Compound	System	Theory	Remark	Standard Gibbs energy change at 25 °C [kJ/mol]
the aqueous conversion of [Co(SO4)(OH)(H2O)4] (octahedral, singlet, ligand bound by 1 sulfuryl O) to [Co(SO4)(OH)(H2O)3] (octahedral, singlet, ligand bound by 2 sulfuryl O)	balanced by liquid water; ligand, in any protonation state: sulfate	ωB97M-V/SMD//B3LYP-D4 with no outer waters	not checked against measurements	5.2
aqueous conversion of [Ba(HO2)(H2O)8]⁺ (capped square antiprismatic, singlet, ligand bound by 1 OH, protonated at coordinated O) to [Ba(HO2)(H2O)8]⁺ (capped square antiprismatic, singlet, ligand bound by 1 O, protonated at O)	ligand, in any protonation state: peroxide	ωB97M-V/SMD//B3LYP-D4 with no outer waters	not checked against measurements	2.7